Within r²SCAN+rVV10, the reaction O-BCl(OH)* + H2O → O-B(OH)2* + HCl (co-reactant's ligand exchange; following O-H* + BCl3 → O-BCl2* + HCl and then O-BCl2* + H2O → O-BCl(OH)* + HCl; the grafted B is bonded to one O of the surface) on (101)-oriented alpha-cristobalite SiO2 with a silanol number of 4.9 OH/nm2 (all single silanols) (cell area 1.63 nm²) (remark: not checked against measurements) is found to have an initial-state adsorption energy ΔE_ads (negative if energetically favourable) of -0.75 eV, a reaction energy from separated reactants to separated products of -0.42 eV, an energy of reaction with all products still adsorbed, relative to the isolated reactants of -0.91 eV and a gaseous product desorption energy of 0.48 eV.
The etch step (*N)2SiF2 + CHF3(g) → (*N)SiF3 + *N(CHF2) (CHF3 breaking the Si-N back bond; once the site has reacted with 1 HF; the site also has a dative bond to *NH2) on β-Si3N4(0001) with 6.0 NH2 and 6.0 NH per nm² (1.50 nm² cell) was studied in HSE06-D3(BJ)//r²SCAN+rVV10 (remark: not checked against measurements), where its binding energy of the reactant to the surface (negative if bound) equals -0.42 eV and its ΔE (separated reactants → product) equals 0.34 eV.
Within ωB97M-V//r²SCAN+rVV10, the reaction Sb(CH3)3(g) → Sb(CH3)2* + CH3* (dissociative adsorption) at neighbouring atoms of two dimers in one row (bare Si and bare Si) on otherwise H-terminated Si(001)-(2×1) (2.36 nm² supercell) (remark: not checked against measurements) is found to have a binding energy before reaction (negative if bound) of -1.76 eV and a reaction energy ΔE, separated reactants → product of -3.41 eV.